Computed values

DFT (PBEsol) predicts that an isolated sheet of ReMoSe4 (in-plane strain: +0.75%, biaxial) has a DOS within ~0.2 eV of EF of 0.447 states/eV per atom, a ΔE vs. the undeformed cell of 1.237 meV/atom and an avg. in-plane σ2D (tension > 0) of 0.829 N/m.

r2SCAN meta-GGA predicts that delta-niobium mononitride (remark: doubtful) has a DOS within ~0.2 eV of EF of 0.420 states/eV per atom.

DFT-LDA gives TaTiBa2O6 [P4/mmm] a DOS within ~0.2 eV of EF of 0.231 states/eV per atom and a highest spin moment of any atom of 0.000 μ_B.

DFT (PBEsol) predicts that SnIn [Cmme] (-4.5% isotropic strain within the (100) plane) (remark: doubtful: the k-mesh, or the interpolation on it, may be too coarse) has a DOS within ~0.2 eV of EF of 0.555 states/eV per atom and an average Fermi velocity of 9.267 10⁵ m/s.

optB88-vdW gives TaBiTe4 [P-6m2] (uniaxial strain ∥ [11-20]: -0.75%) a DOS within ~0.2 eV of EF of 0.889 states/eV per atom.

r2SCAN meta-GGA gives SnSiGe2 [R3m] (-3% isotropic strain within the (0001) plane) a DOS within ~0.2 eV of EF of 0.084 states/eV per atom.

r2SCAN+rVV10 predicts that Al4C2Sn [R3m] (at 2 GPa) has a DOS within ~0.2 eV of EF of 0.210 states/eV per atom.

optB86b-vdW predicts that ReMoS2Se2 [P3m1] has a DOS within ~0.2 eV of EF of 0.487 states/eV per atom.

DFT (PBE) gives RuCo [Cmme] a DOS within ~0.2 eV of EF of 1.543 states/eV per atom, an average Fermi velocity of 3.137 10⁵ m/s, a spin polarization near the Fermi level of -30.46 % and a highest spin moment of any atom of 1.781 μ_B.

PBE+D3(BJ) gives BaCaAl8 [Cmmm] a DOS within ~0.2 eV of EF of 0.261 states/eV per atom.

DFT (PBE) predicts that ScHf5 [P-62m] (at 4 GPa) has a DOS within ~0.2 eV of EF of 0.635 states/eV per atom.

r2SCAN meta-GGA predicts that ZrTaNb2N4 [Pmm2] (-2% biaxial strain in the (001) plane) has a DOS within ~0.2 eV of EF of 0.319 states/eV per atom, a ΔE vs. the undeformed cell of 18.79 meV/atom and an average in-plane stress (tensile positive) of -13.96 GPa.

DFT (PBE) predicts that In2B2SbP3 [Fmm2] has a DOS within ~0.2 eV of EF of 0.406 states/eV per atom.

DFT (PBEsol) gives Al3Au3Hf2 [Amm2] a DOS within ~0.2 eV of EF of 0.462 states/eV per atom.

DFT (PBEsol) gives Ge [Ia-3] a DOS within ~0.2 eV of EF of 0.205 states/eV per atom.

LDA (VWN) predicts that Ni3Cu3Sn2 [R3m] (at 6 GPa) has a DOS within ~0.2 eV of EF of 0.435 states/eV per atom.

vdW-DF-cx gives ZnGeN2 [P-6m2] (at 0.5 GPa) a DOS within ~0.2 eV of EF of 0.390 states/eV per atom.

DFT-LDA gives LiIn3O2 [R-3m] a DOS within ~0.2 eV of EF of 0.495 states/eV per atom, a c11 of 67.94 GPa, a c12 of 56.35 GPa, a c13 of 50.89 GPa, a c33 of 76.36 GPa and a c44 of 3.72 GPa.

WC predicts that an isolated sheet of VMoS4 (uniaxial ΔL/L0 = +1% along the in-plane direction orthogonal to a shortest lattice vector) has a DOS within ~0.2 eV of EF of 0.522 states/eV per atom.

DFT (PBEsol) predicts that MoTiCSi [R3m] has a DOS within ~0.2 eV of EF of 0.776 states/eV per atom and an average Fermi velocity of 3.577 10⁵ m/s.

DFT (PBEsol) predicts that Co7Ni [Pmm2] (+1.5% biaxial strain in the (001) plane, other dimensions held) has a DOS within ~0.2 eV of EF of 0.863 states/eV per atom, a spin polarization near the Fermi level of -62.73 %, a highest spin moment of any atom of 1.624 μ_B, a ΔE vs. the undeformed cell of 7.624 meV/atom and an average in-plane stress (tensile positive) of 7.612 GPa.

rSCAN gives θ-Ni2Si [P63/mmc] a DOS within ~0.2 eV of EF of 0.533 states/eV per atom.

DFT (PBE) gives VHf2CN2 [Immm] ((001) biaxial strain, ε∥ = +2.4%, ε⊥ = 0) (remark: doubtful) a DOS within ~0.2 eV of EF of 0.500 states/eV per atom, a ΔE vs. the undeformed cell of 24.74 meV/atom and an average in-plane stress (tensile positive) of 14.23 GPa.

revTPSS gives TlCu2Se2 [I4/mmm] a DOS within ~0.2 eV of EF of 0.453 states/eV per atom.